Simulation summary

Within MS-PBEl, a neutral Ru-site vacancy (V_Ru) (12-fold site) in Ru₆YP₄ [P6̄m2, #187] (33 atoms/cell) (remark: doubtful: the average over energy may be far from the value at the Fermi level itself, and can even change the other way) is found to have a N(E) within ~0.4 eV of EF of 0.464 states/eV per atom.